amorphous InGaZnO<sub>4</sub> with a low mass density of 5.53 g cm⁻³, O atom (neighbours Ga at 1.85 Å (which has 4 O), Ga at 1.87 Å (4 O), In at 2.21 Å (5 O); 2.94 Å from the defect) at an O vacancy (charge 0; the missing O was bonded to 2 In and 1 Ga; nearest metals Ga at 1.8 Å, In at 1.8 Å, In at 2.7 Å, Ga at 2.9 Å and Zn at 3.3 Å)
functional: r2SCAN
remark: not checked against measurements; a learned potential made the glass; with the core hole its sign may differ
initial-state O 1s core-level shift (CLS) from the mean O binding energy in the defect-free film: 0.15 eV
initial-state contribution to the O 1s binding energy shift, referenced to the same atom with no defect present: 0.40 eV